Compound	Space group	Theory	Result
RbCrUO9N	P21/c, No. 14	r2SCAN shifted to the HSE06 gap	real part of the refractive index at 589 nm with the electric field 19° off the a axis 1.86; n (E ∥ b, λ = 589 nm) 1.88; principal index of refraction at λ = 589 nm with vibration direction 13° from c 1.90
Ti4AuN3	P63/mmc, No. 194	DFT-r2SCAN	formation enthalpy -1.59 eV atom⁻¹
Ga4Ni7La3	C2/m, No. 12	DFT-r2SCAN	width of the hyperbolic region 0.00 eV; mean imaginary part of the interband dielectric function from 800 to 2500 nm 44
Pu2ON	R-3m, No. 166	DFT-r2SCAN	mean atomic volume 15.2 Å^3/atom
VTlCl3	P63/mmc, No. 194	DFT-HSE06	theoretical band gap 3.51 eV
TeSeO4	Cc, No. 9	DFT-r2SCAN	occupation n_2p per O atom 4.8; occupied O 2p band centre relative to the VBM -3.12 eV
CaBeNbN3	P21/m	DFT-r2SCAN	EFG tensor eigenvalue V_zz for Ca -1.61 ×10²¹ V/m²; η_Q(Ca) 0.50; abs(C_Q) for Ca 1.59 MHz; highest zero-field quadrupole resonance frequency of the Ca nuclei 0.332 MHz; EFG tensor eigenvalue V_zz for Be -0.195 ×10²¹ V/m²; η_Q(Be) 0.15
Tb5Sb3	P63/mcm, No. 193	r2SCAN+rVV10	largest sphere-integrated spin magnetic moment (4f moments omitted) 0.18 μ_B
In15GaBi4	P4/mmm	r2SCAN+rVV10	mean atomic volume 26.9 Å^3/atom
Ga2Pt2MnTi	P-3m1, No. 164	DFT-r2SCAN	shortest Pt–Ga distance 2.52 Å; shortest Ti–Mn distance 2.75 Å
In3Ir2Hf3	P-62m, No. 189	DFT-r2SCAN	mean imaginary part of the interband dielectric function from 800 to 2500 nm 42
GaNi9Si2	P4/mmm, No. 123	DFT-r2SCAN	C11 336 GPa; C12 172 GPa; C13 172 GPa; C33 336 GPa; C44 138 GPa; C66 139 GPa